Compound, System, Theory, Remark, Only stable charge state within the gap of amorphous In₃GaZn₂O₈ [e]
missing O atom near the interface of amorphous HfO₂ with amorphous In₃GaZn₂O₈, "1.2 Å into the amorphous HfO2 from interface 2, at a site bonded to 3 Hf", TASK, one site in one model; shallow levels aren't counted; the defect moves or rebonds away from this site; a lower structure may be missing, 2
an O vacancy with added H near the interface of amorphous Al2O3 on amorphous In3GaZn2O8, 1.3 Å into the amorphous Al2O3 from interface 1, DFT-HSE06, one site in one model; shallow levels aren't counted; the passivant doesn't stay bonded at the defect; includes a wider rearrangement of the stack; its depth differs with its charge, 3